Computed values

r²SCAN on r²SCAN+rVV10 geometries run on Si(111), with one Cl on each top Si atom, Cl atom (bonded to Si of the surface) of reacted ClF3 (split into Cl (on Si), 2 × F (on Si) and Cl2FSi (with Cl2Si from the slab, with no bond to the surface)), coverage 0.87 per nm² (remark: other products may be lower) finished: ground-state partial charge on Cl from Bader analysis = -0.72 e, Bader charge of Cl with the core hole (hole charge included) = -0.07 e, gain in QTAIM electron population of the adsorbate due to the core hole (exaggerates the charge transfer) = 0.37
r²SCAN on r²SCAN+rVV10 geometries run on bare Pt(111), Cl atom (in Cl4Ta; bonded to Ta; one of 2 alike) of the adsorbed product of the step TaCl5 → TaCl4* + Cl*, coverage 0.94 per nm² (remark: the program warned about the relaxation's electronic state; the product may have lower forms) finished: ground-state partial charge on Cl from Bader analysis = -0.51 e, Bader charge of Cl with the core hole (hole charge included) = 0.05 e, gain in QTAIM electron population of the adsorbate due to the core hole (exaggerates the charge transfer) = 0.72
r²SCAN on r²SCAN+rVV10 geometries run on clean (001) face of HfO2 in the monoclinic phase, Cl atom (bonded to B) of intact adsorbed BCl3, at a coverage of 0.95/nm² (remark: the surface is metastable, as it has a lower form; at best metastable, as a reacted form is lower; a bond of the surface opens) finished: ground-state partial charge on Cl from Bader analysis = -0.70 e, Bader charge of Cl with the core hole (hole charge included) = 0.06 e, gain in QTAIM electron population of the adsorbate due to the core hole (exaggerates the charge transfer) = 0.17
r²SCAN on r²SCAN+rVV10 geometries run on hydroxylated m-ZrO2(-111) slab with 4.5 bridge-bonded OH per nm² of surface, Cl atom (bonded to Zr of the surface) of intact adsorbed Si2Cl6, at a coverage of 0.75/nm² (remark: partly dissociated, with a bond stretched by over 18%; a bond of the surface opens) finished: ground-state partial charge on Cl from Bader analysis = -0.73 e, Bader charge of Cl with the core hole (hole charge included) = -0.03 e, gain in QTAIM electron population of the adsorbate due to the core hole (exaggerates the charge transfer) = 0.19
r²SCAN on r²SCAN+rVV10 geometries run on hexagonal La2O3 with a bare (0001) surface, Cl atom (bonded to 3 La of the surface) of reacted SiCl4 (split into Cl3Si (on La and O) and Cl (on La)), at a coverage of 0.83/nm² (remark: other products may be lower; a little less sure, as it converged slowly) finished: Bader charge of Cl with the core hole (hole charge included) = 0.01 e, gain in QTAIM electron population of the adsorbate due to the core hole (exaggerates the charge transfer) = 0.19